At the r2SCAN level, Zr2TiN3 (110) in #139 (d_slab = 9.0 Å) shows an electronic density of states near the Fermi level (within about 0.2 eV) of 0.439 states/eV per atom.
At the PBE level, ordered Hf0.5Ti0.5O2 in #13 shows a shortest nearest-neighbor distance of 1.932 Å.
According to LDA, WMoIrCo5 in Amm2 has a calculated band gap E_g of 0.00 eV.
At the PBE+D3(BJ) level, a neutral Sn monovacancy (site 3 of 3) in Sn3ZnO4 in #2 (pure-element reservoirs, 32-atom supercell) shows an E_form of 2.43 eV.
At the r²SCAN+D3(BJ) level, a sheet of beta-gallium(II) sulfide (2L) shows a cleaving energy of 0.28 J/m².
At the PBE level, Ni3PtGeSi3 in #6 shows a Pt–neighbour distance averaged over the 10 closest atoms of 2.608 Å and a Ni–neighbour distance averaged over the 10 closest atoms of 2.560 Å.
According to PBE, rhombohedral antimony (11-20) in #166 (d_slab = 6.6 Å) has an IP of 4.68 eV.
According to PBE, ScGa (110) in #221 (d_slab = 9.5 Å) has a surface formation energy of 1.14 J/m².
At the non-SCC DFTB (tight binding) level, the (110) surface of orthorhombic tridymite (silica) in #20 (d_slab = 8.8 Å) shows a surface formation energy of 0.69 J/m². When SiO2 (amorphous) is measured, the mean surface energy is 0.26 J/m² (296 K, total surface energy (enthalpy), heat of solution).
At the rev-vdW-DF2 level, ordered WGe0.5Si1.5 (010) in #38 (d_slab = 6.9 Å) shows a work function φ of 4.56 eV.
At the r2SCAN level, thorium oxysulfide (100) in #129 (d_slab = 7.9 Å) shows an IP of 5.18 eV.
At the PBEsol level, LuAlTa2O8 in #71 shows a volume per atom of 11.5 A^3/atom.
According to PBE, ordered Hf0.5Ti0.5Si in #26 has a unit-cell edge length a of 3.720 Å, a unit cell dimension b of 5.144 Å, a c of 6.749 Å, a ρ of 7.265 g/cm3, a mean nearest-neighbour distance of 2.539 Å and a shortest nearest-neighbor distance of 2.434 Å.
According to PBE, Sb on the Hg site in ordered Hg0.25Zn0.75S in #115 (ε_biaxial = +1.2%, strain plane (001) in the ordered-cell basis, doping level 1/4) (remark: doubtful: it includes the strain energy of another functional's geometry) has a substitution energy of 1.71 eV.
According to HSE06@PBE, a sheet of HfSn3S8 in #164 (1-layer) has an IP of 7.39 eV.
At the RPBE level, ScAgS2 (11-20) in #160 (d_slab = 7.4 Å) (remark: doubtful: it includes the strain energy of another functional's geometry) shows a surface formation energy of 0.32 J/m².
According to PBEsol, a (100) film of bismuth arsenide (thickness ≈ 11 Å, Sb substituted for the outermost As) has a calculated band gap E_g of 0.00 eV.
At the PBE+D3(BJ) level, a neutral Se-on-S antisite in Ga2SeS in P-6m2 (72-atom cell) shows a mean outward relaxation of the nearest neighbours around the defect of 0.040 Å and a maximum host-atom displacement Δr_max of 0.041 Å.
At the PBE level, the (001) surface of beta-TaNO in P21/c (7.7 Å film) shows an IP of 6.84 eV.
According to WC, Co2NiSi6 (100) in #71 (d_slab = 7.5 Å) (remark: doubtful: it includes the strain energy of another functional's geometry) has a surface formation energy of 1.90 J/m².
According to rVV10, a sheet of 2H-WTe2 in P63/mmc (1 layer) has a calculated minimum direct band gap of 1.023 eV.
At the GFN1-xTB (tight binding) level, Si7C in #146 shows a calculated band gap E_g of 0.00 eV.
According to vdW-DF-cx, Na2Au (101) in #140 (d_slab = 4.3 Å) (remark: doubtful: it includes the strain energy of another functional's geometry) has a surface formation energy of 0.54 J/m².
According to PBEsol, SnSi3CGe3 in #38 has a calculated band gap E_g of 0.00 eV.